Simulation summary

- NbMoS3Se in Cm, sheet, 1 layer: rVV10 formation energy -0.89 eV per atom
- cubic La₄Ge₃ in I-43d, point defect Hᵢ×, 28-site supercell: DFT (PBEsol) (remark: doubtful) density of states within about 0.4 eV of the Fermi level 0.654 states/eV per atom
- Zr2Al3 in Fdd2, Ti substituting for Zr, 1 in 12: PET-MAD-S 1.6 (machine-learned potential) substitution energy 0.59 eV
- L12 YPd₃(111), t_film = 11.7 Å: sX-LDA (remark: doubtful: it includes the strain energy of another functional's geometry) surface energy 1.49 J/m²
- trigonal SrRuIrO₆ in P312: rev-vdW-DF2 largest spin moment on one atom 0.818 μB
- Mg3PtPd2Ga3 in P-62m, (10-10) surface, 12.0 Å film: r2SCAN meta-GGA computed band gap 0.00 eV
- tetragonal Au₅Cu₃(110) in P4/mmm, t_film = 6.0 Å: AM05 work function 4.96 eV
- monoclinic Lu₂AlNbO₇ in Cm, point defect V_Lu×, 33-site supercell: DSH (remark: doubtful) computed widest gap near the Fermi level 4.746 eV
- cubic Sr₂AgBi(110) in Fm-3m, t_film = 8.4 Å: HSE12s (remark: doubtful: it includes the strain energy of another functional's geometry) surface energy 0.52 J/m²
- triclinic Au₄CuInSn₆ in P1, point defect V_Sn× (next to 3 Au and 1 Cu), 24 atoms per supercell, pure elements as reference: HSE06 hybrid DFT (remark: doubtful: it includes the strain energy of another functional's geometry) formation energy 0.29 eV
- λ-manganese(IV) oxide, point defect V_O×, 24-site supercell: r²SCAN+rVV10 (remark: not the ground state) net spin moment of the cell 26 μB, largest spin moment on one atom 3.312 μB
- Pr3Tl in Pm-3m, neutral Tl vacancy, 32-atom cell, Tl-rich: DFT (PBEsol) formation energy 2.74 eV